DFT results

Task: estimate the r2SCAN+D3(BJ) result for P substituting for S (site 4 of 6) in ZrSn3S6Se2 (P3m1) (1 in 18).
Answer: lattice constant a 3.716 Å, lattice constant c 23.82 Å, mean distance from the doped site to its 3 nearest neighbours 2.576 Å and change in volume per atom -0.224 %

Q: What does r2SCAN meta-GGA give for RbScGeCl₆ (P312)?
A: The lattice constant a is 6.737 Å and the lattice constant c is 7.188 Å.

Task: estimate the r2SCAN meta-GGA result for Sr substituting for U in UReB3 (P63/mmc) (1 in 6).
Answer: lattice constant a 5.095 Å, lattice constant c 5.104 Å, mean distance from the doped site to its 12 nearest neighbours 2.721 Å and change in volume per atom 1.464 %

Q: What does r2SCAN meta-GGA give for ordered Cd$_{0.25}$Hg$_{0.75}$Te (Pmn2$_{1}$)?
A: The lattice constant a is 9.275 Å, the lattice constant b is 8.033 Å and the lattice constant c is 7.621 Å.

Task: estimate the DFT (PBEsol) result for CrCo$_{5}$ (Amm2) (remark: doubtful).
Answer: lattice constant a 3.927 Å, lattice constant b 2.459 Å, lattice constant c 12.77 Å, density 9.334 g/cm³, mean distance to the nearest neighbour 2.418 Å and shortest distance between two atoms 2.412 Å

Q: What does r2SCAN meta-GGA give for Ru$_{2}$CoCu$_{2}$Al$_{5}$ (P4mm)?
A: The lattice constant a is 2.968 Å and the lattice constant c is 14.53 Å.

Q: What does DFT (PBEsol) give for C substituting for P in K2NaInP2 (C2/c) (1 in 8)?
A: The lattice constant a is 9.241 Å, the lattice constant b is 14.78 Å, the lattice constant c is 6.530 Å, the mean distance from the doped site to its 4 nearest neighbours is 2.468 Å and the change in volume per atom is -1.941 %.

Q: What does r2SCAN meta-GGA give for a substitutional Si impurity at the Sn site in Cu$_{2}$ZnSnS$_{4}$ (I$\bar{4}$2m) (1 of 4 replaced)?
A: The lattice constant a is 5.359 Å, the lattice constant c is 10.77 Å, the mean distance from the doped site to its 4 nearest neighbours is 2.174 Å and the change in volume per atom is -2.462 %.